Calculated properties

At the DFT-r2SCAN level, the 193Ir Mössbauer effect in IrCu2Zn (No. 119) shows an Ir Mössbauer isomer shift with respect to iridium metal of -0.44 mm/s. According to DFT-r2SCAN, the 193Ir Mössbauer spectrum of IrBiP (P21/c) has an Ir Mössbauer isomer shift with respect to iridium metal of -0.17 mm/s. At the DFT-r2SCAN level, the 193Ir Mössbauer effect in Sr2IrPd3Sb4 (No. 115) shows an Ir Mössbauer isomer shift with respect to iridium metal of -0.74 mm/s. At the DFT-r2SCAN level, the 193Ir Mössbauer effect in YIrAs (No. 189) shows an Ir Mössbauer isomer shift with respect to iridium metal of -0.73 mm/s. At the r2SCAN+rVV10 level, the 193Ir Mössbauer effect in Ba4IrAuI2 (No. 10) shows an Ir Mössbauer isomer shift with respect to iridium metal of 3.00 mm/s. According to DFT-r2SCAN, the 193Ir Mössbauer effect in LaRhIr2B2 (No. 65) has an Ir Mössbauer isomer shift with respect to iridium metal of 0.17 mm/s. At the DFT-r2SCAN level, the 193Ir Mössbauer effect in BaNiIrCu (No. 160) shows an Ir Mössbauer isomer shift with respect to iridium metal of 1.22 mm/s. According to DFT-r2SCAN, the 193Ir Mössbauer effect in Ca3Ir2Si4 (No. 12) has an Ir Mössbauer isomer shift with respect to iridium metal of 0.45 mm/s.